Simulation summary

Compound, Space group, Method, Remark, Bulk modulus [GPa], expt.
cubic MnS (manganese sulfide), Fm-3m, r2SCAN, not the ground state, 78, bulk modulus = 72 GPa
rhombohedral Mn3Zn, R-3m, PET-OMat-S (machine-learned potential), -, 72, -